DFT results

With r2SCAN meta-GGA, we obtain for BiV3Sb in R-3m (-0.5% (0001) biaxial strain) a DOS near EF (about ±0.2 eV) of 0.931 states/eV per atom, a strain energy per atom of 0.664 meV/atom and a half-trace of the in-plane stress tensor (compression negative) of -1.222 GPa.

With PET-OMat-S (machine-learned potential), we obtain for Mn3CoTe4 in P-3m1 (remark: not the ground state) an incompressibility of 49 GPa.